arsenic telluride, neutral missing Te atom (site 2 of 2) in a sheet, 30-atom cell, Te-rich by GGA-PBEsol (remark: doubtful: it relaxed to a cell whose proportions differ from the given one's by over 8%) => E_f 0.56 eV
potassium tetrachloropalladate(II) (space group P4/mmm), neutral missing K atom, under +0.75% of biaxial strain in the (001) plane, 28-atom cell, from the pure elements by LDA (remark: doubtful: it includes the strain energy of another functional's geometry) => E_f 4.70 eV
NbMo3S8 (space group Pmm2), neutral S vacancy (site 3 of 4), 24-atom cell, from the pure elements by PBE+D3(BJ) => E_f 2.93 eV
MoNbS₂Se₂ (space group P3m1), neutral missing Se atom (next to 3 Nb), 24-atom cell, from the pure elements by r2SCAN+D3(BJ) => E_f 2.19 eV
NbS₂Cl₂ (space group C2/m), neutral interstitial Li atom, 30-atom cell, from the pure elements by GGA-PBE (remark: doubtful: it includes the strain energy of another functional's geometry) => E_f -0.85 eV
In₂PAs (space group R3m), neutral In self-interstitial, 28-atom cell, from the pure elements by PBE+D3(BJ) (remark: doubtful: it includes the strain energy of another functional's geometry) => E_f 2.09 eV
ThCr2Si2-type Pd₂LaAs₂, neutral La self-interstitial, 25-atom cell, from the pure elements by PET-MAD-S 1.6 (machine-learned potential) => E_f 2.41 eV
hafnium tungsten oxide (HfWO₅) (space group Pmma), neutral missing O atom (site 4 of 4), 28-atom cell, from the pure elements by r²SCAN (remark: doubtful: it includes the strain energy of another functional's geometry) => E_f 5.34 eV
Nb₄AsP₃ (space group Cm), neutral missing Nb atom (site 2 of 4), 24-atom cell, from the pure elements by AM05 (remark: doubtful: it includes the strain energy of another functional's geometry) => E_f 4.71 eV
TaMoSSe3 (space group P3m1), neutral Se-on-S antisite, 24-atom cell, from the pure elements by PET-OMAD-S (machine-learned potential) (remark: doubtful: it includes the strain energy of another functional's geometry) => E_f 0.27 eV
zirconium titanium sulfide (ZrTiS₄) (space group P3̄m1), neutral antisite Zr on the Ti sublattice, 24-atom cell, from the pure elements by optB86b-vdW (remark: doubtful: it includes the strain energy of another functional's geometry) => E_f -0.72 eV
anatase-type ZrO2 (space group I41/amd), neutral O vacancy, 30-atom cell, O-rich by GGA-PBE => E_f 6.29 eV